cadmium metaborate (P2_1/c) / HSE06 / E_form: -2.12 eV/atom
GeNiSc (Pnma) / PBE / E_form: -0.82 eV/atom
EuO6S2Sr (Pm) / r²SCAN+rVV10 / E_form: -2.38 eV/atom
Li3ScSb2 (P-3m1) / r²SCAN / E_form: -0.86 eV/atom
FeH4NS2 (C2/m) / r²SCAN+rVV10 / E_form: -0.47 eV/atom
CsKNiP2 (Cmcm) / r²SCAN / E_form: -0.60 eV/atom
Pb6S10Sn3 (I-4m2) / r²SCAN / E_form: -0.54 eV/atom
Br2CaClCs (I4/mmm) / r²SCAN+rVV10 / E_form: -2.40 eV/atom
CrMn2S6Ti (C2) / r²SCAN / E_form: -1.14 eV/atom
Ga9Gd2Ir2Ru3 (I4/mmm) / r²SCAN / E_form: -0.56 eV/atom
mercury(II) selenide (I4_1/acd) / r²SCAN+rVV10 / E_form: -0.19 eV/atom [lab value: HgSe (sphalerite, F-43m): formation enthalpy -59.413 kJ/mol (298 K)]
CuFeF6 (P21/c) / r²SCAN+U / E_form: -2.15 eV/atom